First-principles data

| Crystal | Space group | Theory | Formation energy [eV/atom] |
|---|---|---|---|
| Ta3S2O2 | #6 | PBEsol | -1.50 |